First-principles data

Formula & Space group & Case & experimental value & Theory & Remark & Result \\
\hline
YScCu2Ga2 & P-3m1 & at 6 GPa & - & PBEsol & without LO-TO splitting & highest Γ-point phonon frequency 263 cm^-1 \\
PoAlGaSe4 & I-4 & - & - & BLYP & - & effective mass of electrons 0.29 m_e \\
4H-Ag & P6$_3$/mmc & +2% (0001) biaxial strain & - & PBEsol & without LO-TO splitting & highest Γ-point phonon frequency 180 cm^-1 \\
trigonal Pd$_2$AuIn$_3$ & P$\bar{3}$m1 & - & - & HSE12s & - & mean atomic volume 18.2 Å3/atom \\
tetragonal Ti$_3$WRu$_4$ & P4/mmm & - & - & HSE06 & doubtful: it includes the strain energy of another functional's geometry & formation enthalpy -0.69 eV per atom \\
orthorhombic K$_3$RbCl$_4$F$_4$ & Amm2 & - & - & PET-MAD-S 1.6 (machine-learned potential) & - & mean atomic volume 22.7 Å3/atom \\
orthorhombic Nb$_5$Ni & Cmmm & - & - & HSE06 & - & calculated band gap E$_g$ 0.00 eV \\
trigonal Mg$_3$Mn$_3$Se$_4$Te$_2$ & P3m1 & +1% (0001) biaxial strain & - & LDA & not the ground state & calculated band gap E$_g$ 0.24 eV \\
cubic TiNiCuAl & F$\bar{4}$3m & -0.5% (001) biaxial strain & - & PBEsol & - & density of states within about 0.2 eV of the Fermi energy 0.510 states/eV per atom; average Fermi velocity 3.140 10⁵ m/s; strain energy 0.321 meV atom⁻¹; avg. in-plane stress (+ = tension) -0.789 GPa \\
CaC6 & R-3m & - & band gap 0 eV (a metal, no gap) & r2SCAN & - & calculated band gap E$_g$ 0.00 eV \\
tetragonal Li$_2$CdSnS$_4$ & I$\bar{4}$2m & -3% (001) biaxial strain & unstrained Li2CdSnS4 (orthorhombic, Pmn21): band gap 3.26 eV & RS-DDH & - & calculated band gap E$_g$ 3.53 eV \\
hexagonal CaCuGe & P6$_3$/mmc & - & - & HISS & doubtful: it relaxed to a cell whose proportions differ from the given one's by over 8% & calculated band gap E$_g$ 0.00 eV \\
trigonal La$_2$Ir & P$\bar{3}$m1 & - & - & PET-OMat-S (machine-learned potential) & - & formation enthalpy -0.61 eV per atom \\
cubic Ir$_2$ZnGe & Fm$\bar{3}$m & - & - & HSEsol & - & calculated band gap E$_g$ 0.00 eV \\
orthorhombic HfTaW$_4$ & Cmmm & same cell size and shape as TiTaW$_4$ & - & r2SCAN & - & λ$_e$-ph 0.259; conduction-electron mean free path at 300 K 15.19 nm \\
orthorhombic In$_4$GaP$_4$As & Imm2 & - & - & PET-MAD-S 1.6 (machine-learned potential) & - & θ$_D$ from elastic constants 294.9 K \\
rhombohedral Mn$_2$BiS & R$\bar{3}$m & - & - & PBEsol & - & net spin moment 1.66 μ_B/atom \\
tetragonal Pt$_2$CoAl$_3$ & P4/mmm & - & - & MS0 & - & formation enthalpy -0.93 eV per atom \\
rhombohedral Sr$_2$SeTe & R3m & - & - & PET-MAD-S 1.6+D3(BJ) (machine-learned potential) & - & lattice thermal conductivity (κ$_{xx}$ + κ$_{yy}$ + κ$_{zz}$)/3 at 300 K 1.625 W/(m·K); in-plane (⊥ c) lattice thermal conductivity at 300 K 1.842 W/(m·K); lattice contribution to the c-axis thermal conductivity at 300 K 1.192 W/(m·K); mean phonon thermal conductivity κ$_{ph}$ at 300 K, excluding phonon-isotope scattering 1.636 W/(m·K) \\
tetragonal Ti$_5$Cu$_3$ & P$\bar{4}$m2 & - & - & HSE06 & - & net spin moment 0.46 μ_B/atom \\
tetragonal W$_2$Mo$_2$GeSi$_7$ & P4mm & - & - & PBEsol & without LO-TO splitting & highest Γ-point phonon frequency 439 cm^-1 \\
cubic LuB$_6$ & Pm$\bar{3}$m & - & - & r2SCAN & - & density of states within about 0.2 eV of the Fermi energy 0.114 states/eV per atom \\
CaPtAgGe2 & F222 & on the lattice of SrPtAgGe2 & - & PBEsol & - & mean nearest-neighbor separation 2.714 angstrom; mean Ca-site bond distance (CN = 16) 3.382 angstrom \\
FeCu2Ga4 & I4/mmm & - & - & LDA & - & density of states within about 0.2 eV of the Fermi energy 0.463 states/eV per atom \\